Computed values

GaAs in F4̄3m, S substituting for As at the (111) coherent twin boundary, rotation twin, q = +1, ΔE = E(defect at twin) − E(defect in bulk on the polar fault's lower-energy side)
functional: r2SCAN (VASP)
remark: not checked against measurements; uncertain by about 0.005 eV from the potential step across the fault
site energy (1.2 Å from the fault's middle towards the cation face, in hexagonal stacking): -0.020 eV
site energy (2.1 Å from the fault's middle towards the anion face, in cubic stacking): -0.005 eV
site energy (4.5 Å from the fault's middle towards the cation face, in cubic stacking): 0.003 eV
site energy (5.3 Å from the fault's middle towards the anion face, in cubic stacking): 0.000 eV